Simulation summary

r²SCAN linear response predicts that Rb2MnCl5 [P4/mmm] (transition: Néel) has a Weiss constant θ from linear-response Jij of -237 K, a spin-wave bandwidth (linear response) of 34 meV and a linear-response magnon speed of 25.3 km s⁻¹.
DFT-r2SCAN predicts that rhombohedral BAsO3 [R3] has an energy above the lowest-energy combination of other phases of 32 meV/atom.